Relaxed structures from a DFT study of Hf on Si's site next to interstitial O in Si3N4 (P63/m)

They can include metastable forms and reference structures, such as a clean host or a free molecule. Learned potentials proposed many of the starting structures, and made any amorphous part.

A periodic cell (HfN96OSi71, charge -2), relaxed in HSE06:
169
Lattice="0 -13.173 0 11.4082 -6.5865 0 -3.8027 6.5865 11.6245" pbc="T T T"
N 1.132 -2.699 0.609
N 8.634 -15.371 0.721
Si 5.378 -14.715 0.73
Si 10.032 -14.345 0.728
N 5.189 -12.967 0.722
N 1.437 -11.248 0.744
N 8.97 -11.226 0.704
Si -0.171 -10.539 0.738
Si 7.398 -10.504 0.724
N 0.013 -8.807 0.724
N 7.596 -8.788 0.699
N 4.818 -8.69 0.724
Si 1.584 -8.081 0.73
Si 9.21 -8.14 0.734
Si 6.251 -7.724 0.732
N 1.381 -6.366 0.731
N 9.007 -6.405 0.723
N 5.182 -4.648 0.729
Si 3.57 -3.908 0.726
N 3.851 -2.244 0.739
Hf 2.167 -14.117 0.791
O 0.371 -0.721 1.672
Si 0.209 -2.382 2.09
N 10.399 -17.581 2.185
Si 7.824 -15.863 2.171
N 6.255 -15.136 2.18
N 9.997 -13.362 2.153
Si 5.157 -12.018 2.188
Si 9.852 -11.595 2.172
N 6.579 -10.997 2.17
N 3.853 -10.881 2.183
Si 4.028 -9.187 2.178
N 9.864 -8.754 2.198
N 2.425 -8.53 2.179
N 6.222 -6.79 2.193
Si 9.012 -5.459 2.176
Si 1.338 -5.362 2.183
Si 6.022 -5.066 2.176
N 2.822 -4.46 2.196
N 7.625 -4.407 2.177
N -0.01 -4.325 2.239
Si 2.283 -11.572 2.28
N 2.75 -13.176 2.516
N 8.635 -15.355 3.618
Si 5.415 -14.689 3.633
Si 10.022 -14.306 3.598
N 8.953 -11.226 3.629
Si -0.215 -10.476 3.639
Si 7.383 -10.51 3.626
N -0.008 -8.761 3.622
N 4.806 -8.708 3.644
Si 9.171 -8.151 3.629
Si 1.583 -8.081 3.631
Si 6.227 -7.728 3.647
N 1.395 -6.367 3.63
N 9.024 -6.409 3.629
N 5.193 -4.613 3.634
Si 3.596 -3.91 3.631
N 5.3 -12.958 3.652
N 1.384 -11.12 3.687
N 7.569 -8.792 3.671
N 1.081 -2.171 3.669
N 3.832 -2.198 3.694
Si 2.47 -1.117 3.748
Si 5.197 -12.019 5.092
Si 2.217 -11.645 5.118
N 3.812 -10.974 5.086
N 6.577 -10.979 5.094
Si 4.01 -9.253 5.08
N 2.426 -8.545 5.084
N -1.417 -6.784 5.051
N 6.204 -6.782 5.099
Si 1.377 -5.428 5.08
Si 8.995 -5.449 5.072
Si -1.594 -5.056 5.064
Si 6.02 -5.059 5.082
N -0.001 -4.391 5.113
N 2.792 -4.424 5.09
N 7.617 -4.401 5.068
Si 0.234 -2.676 5.066
Si 7.825 -2.686 5.064
N -1.374 -1.99 5.082
N 6.244 -1.98 5.09
N -1.017 2.172 5.086
N 2.402 -0.186 5.204
N 8.633 -15.366 6.508
N 5.228 -12.974 6.544
N 8.975 -11.193 6.517
Si -0.212 -10.498 6.54
Si 7.394 -10.491 6.535
N -0.004 -8.781 6.518
N 4.82 -8.759 6.536
Si 1.588 -8.106 6.535
Si 9.21 -8.118 6.53
Si -1.388 -7.742 6.483
Si 6.227 -7.741 6.54
N 1.408 -6.383 6.538
N 9.027 -6.392 6.527
N 5.177 -4.613 6.534
Si 3.589 -3.913 6.536
Si 5.397 -1.53 6.537
N 1.38 -11.183 6.566
N 7.609 -8.777 6.552
N 1.018 -2.184 6.557
N 3.803 -2.198 6.565
Si 2.416 -1.162 6.598
N -1.437 -6.788 7.907
N 7.605 -4.408 7.944
Si 5.19 -12.029 7.995
N 3.81 -10.986 7.986
N 6.583 -10.996 7.988
Si 4.01 -9.269 7.984
N 2.428 -8.557 7.988
N 6.186 -6.796 7.991
Si 1.378 -5.437 7.99
Si -1.598 -5.06 7.964
Si 6.011 -5.07 7.984
N -0.001 -4.399 8.002
N 2.773 -4.408 7.987
Si 0.213 -2.682 7.999
Si 7.822 -2.693 7.958
N -1.371 -1.979 7.988
N 6.237 -1.985 7.984
N 2.401 -0.2 8.032
Si -2.418 1.141 7.981
Si 2.216 1.523 8.009
N -1.013 2.162 7.986
Si 7.384 -10.48 9.437
N -0.007 -8.784 9.414
N 4.822 -8.782 9.433
N 7.592 -8.772 9.444
Si 1.586 -8.11 9.447
Si -1.396 -7.74 9.353
Si 6.21 -7.749 9.439
N 1.418 -6.381 9.442
N 5.15 -4.645 9.425
N -2.418 -4.504 9.392
Si 3.584 -3.916 9.44
N 1.024 -2.157 9.448
N 3.814 -2.202 9.444
Si -2.215 -1.533 9.436
N -2.382 0.182 9.421
N 5.23 0.192 9.446
Si -0.208 2.665 9.446
N -2.776 4.366 9.398
Si 5.418 -1.539 9.453
Si 2.44 -1.154 9.467
N 1.394 1.988 9.452
N -1.412 -6.642 10.624
Si -1.566 -4.976 10.825
N 7.559 -4.505 10.754
Si 5.199 -12.035 10.905
N 3.82 -10.985 10.892
N 6.617 -11.023 10.901
Si 4.016 -9.267 10.894
N 2.443 -8.547 10.892
N 6.154 -6.834 10.893
Si 1.378 -5.429 10.898
Si 5.978 -5.116 10.878
N 2.782 -4.413 10.893
N 0.031 -4.341 10.895
Si 7.822 -2.81 10.854
Si 0.223 -2.633 10.906
N -1.38 -1.962 10.901
N 6.254 -2.008 10.894
N 2.421 -0.197 10.902
Si -2.42 1.132 10.882
Si 2.218 1.524 10.91
N -0.979 2.094 10.872
